Calculated properties

According to SevenNet-0+D3(BJ) (machine-learned potential), a neutral Li-site vacancy (V_Li) (site 1 of 2) in Li2TaSbO6 (R3) (40-atom cell, from the pure elements) has a defect formation enthalpy ΔHf of 4.3 eV. At the DFT (r2SCAN) level, a neutral Te-site vacancy (V_Te) in Li2ZrTeO6 (R3) (40-atom cell, from the pure elements) shows a defect formation enthalpy ΔHf of 13.9 eV. According to DFT-PBE, neutral antisite Sb on the Al sublattice (Sb_Al) (next to 1 As and 3 Sb) in ordered AlAs0.5Sb0.5 (R3m) (28-atom cell, from the pure elements) has a defect formation enthalpy ΔHf of 2.0 eV. At the DFT-PBEsol level, a neutral Si-site vacancy (V_Si) (site 2 of 3) in GeSi3C3Sn (P3m1) (32-atom cell, from the pure elements) (remark: doubtful) shows a defect formation enthalpy ΔHf of -0.8 eV. At the vdW-DF-cx level, a neutral Si vacancy (next to 3 Hf and 3 Ti) in HfNb2TiSi4 (R3m) (32-atom cell, from the pure elements) (remark: doubtful: it includes the strain energy of another functional's geometry) shows a defect formation enthalpy ΔHf of 2.2 eV. According to DFT-PBE, a neutral Zn-site vacancy (V_Zn) in ZnCd2SSe2 (Cm) (30-atom cell, from the pure elements) has a defect formation enthalpy ΔHf of 3.5 eV. At the DFT-PBE level, a neutral S-site vacancy (V_S) in wurtzite zinc sulfide (P6_3mc) (36-atom cell, Zn-rich) shows a defect formation enthalpy ΔHf of 2.0 eV. At the PET-OMat-S (machine-learned potential) level, a neutral Si vacancy (next to 2 Ni and 2 Si) in Hf2TiNiSi8 (Pm) (24-atom cell, from the pure elements) shows a defect formation enthalpy ΔHf of 0.6 eV. At the DFT-PBE level, a neutral Si interstitial in Ge2Si (P3m1) (36-atom cell, Si-rich) shows a defect formation enthalpy ΔHf of 3.5 eV. At the SCAN level, a neutral Rh-site vacancy (V_Rh) (site 3 of 3) in RhCuAl2 (Pmm2) (24-atom cell, from the pure elements) (remark: doubtful: it includes the strain energy of another functional's geometry) shows a defect formation enthalpy ΔHf of 2.5 eV. According to PBE+D3(BJ), a neutral Al-site vacancy (V_Al) in GaAlAsSb (Pmm2) (32-atom cell, from the pure elements) (remark: doubtful: it includes the strain energy of another functional's geometry) has a defect formation enthalpy ΔHf of 2.7 eV. At the MACE-MPA-0 (machine-learned potential) level, a neutral C-site vacancy (V_C) (next to 3 Mo and 1 Si) in WMoSi2C4 (P3m1) (32-atom cell, from the pure elements) shows a defect formation enthalpy ΔHf of 0.7 eV.